formula & space group & theory & electron band mass [mₑ] \\
\hline
SrMgHfTiO$_{6}$ & Pmm2 & PBE & 0.82 \\